Calculated properties

crystal  symmetry  case  theory  remark  hole mass (harmonic mean over directions) [m_e]
InGeTe$_{3}$  P-31m  2D sheet, 2 layers  r²SCAN  doubtful  0.259